First-principles data

Hf8NiGe3 in P422 / MACE-MPA-0 (machine-learned potential) / ΔH_f -0.56 eV/atom
SnSi4CGe4 in #1 / DFT-r2SCAN / ΔH_f 0.12 eV/atom
Co7Cu3 in #156 / DFT (LDA) (remark: doubtful: it includes the strain energy of another functional's geometry) / ΔH_f 0.05 eV/atom
ZrTaNb2 in #123 / TPSS / ΔH_f 0.05 eV/atom
NbMo2WIr8Al4 in #139 / DFT-r2SCAN / ΔH_f -0.75 eV/atom
Zr2CoNiPd2Ge3 in #38 / DFT-PBEsol / ΔH_f -0.64 eV/atom
Sc2CoAl4Ge2 in I4/mmm / DFT-HSE06 (remark: doubtful: it includes the strain energy of another functional's geometry) / ΔH_f -0.61 eV/atom
BaCaGa in #129 / rVV10 (remark: doubtful: it includes the strain energy of another functional's geometry) / ΔH_f -0.30 eV/atom